crystal & space group & system & theory & remark & total magnetic moment per cell [Bohr magnetons] & max. atomic spin moment ms [Bohr magnetons] \\
\hline
WSnS4 & P-3m1, #164 & neutral S-on-W antisite defect (S_W), 48-atom simulation cell & r2SCAN+rVV10 & doubtful: the moment doesn't fit the electron count, so bands are partly filled on this k-mesh & 1.067 & 0.146 \\
Cu2Al2SSe3 & C2, #5 & Co dopant on a Cu site (Co_Cu), 12.5% Co doping & r2SCAN meta-GGA & - & 2 & 1.804 \\